Simulation summary

When tetragonal Co₄MnGe₆ in #121 is calculated with GAM, the atomic volume is 14.7 Å3/atom.